Computed values

DFT (PBEsol) predicts that manganese chromium phosphide (MnCrP2) [P63/mmc] has a calculated density of 5.891 g cm⁻³, a mean nearest-neighbor separation of 2.286 Å, a lattice constant a of 3.104 Å, a length of lattice vector c of 11.41 Å and an avg. NN distance at the Cr site (6 neighbors) of 2.300 Å.

DFT (r2SCAN) predicts that TaFe2P2 [P-3m1] has a calculated density of 9.022 g cm⁻³, a mean nearest-neighbor separation of 2.226 Å, a lattice constant a of 3.586 Å, a length of lattice vector c of 5.862 Å and an avg. NN distance at the Fe site (4 neighbors) of 2.152 Å.

DFT (r2SCAN) predicts that lanthanum tin bismuth oxide (LaSn2BiO6) [R-3] has a calculated density of 6.782 g cm⁻³, a mean nearest-neighbor separation of 2.177 Å, a lattice constant a of 6.422 Å, a length of lattice vector c of 14.01 Å and an avg. NN distance at the Bi site (6 neighbors) of 2.123 Å.

DFT (r2SCAN) predicts that Lu3C2 [P-3m1] has a calculated density of 9.613 g cm⁻³, a mean nearest-neighbor separation of 2.353 Å, a lattice constant a of 3.513 Å, a length of lattice vector c of 8.871 Å and an average distance from the Lu site to the atoms in its nearest-neighbour shell of 2.424 Å.

DFT (r2SCAN) gives La4Y2Ge3Se3 [P-1] a calculated density of 5.769 g cm⁻³, a mean nearest-neighbor separation of 2.994 Å, a lattice constant a of 7.468 Å, a length of lattice vector b of 7.474 Å and a length of lattice vector c of 7.494 Å.

DFT (r2SCAN) gives MgCu3S2Se2 [R3m] a calculated density of 4.555 g cm⁻³, a mean nearest-neighbor separation of 2.325 Å, a lattice constant a of 3.800 Å, a length of lattice vector c of 38.22 Å and an avg. NN distance at the Cu site (4 neighbors) of 2.317 Å.

DFT (r2SCAN) gives IrRuNi4Al6 [I4mm] a calculated density of 7.731 g cm⁻³, a mean nearest-neighbor separation of 2.489 Å, a lattice constant a of 4.037 Å, a length of lattice vector c of 18.18 Å and an avg. NN distance at the Ru site (8 neighbors) of 2.531 Å.

DFT (PBEsol) predicts that CmSe2 [Fm-3m] has a calculated density of 8.723 g cm⁻³, a mean nearest-neighbor separation of 2.926 Å, a lattice constant a of 6.756 Å and an avg. NN distance at the Se site (4 neighbors) of 2.926 Å.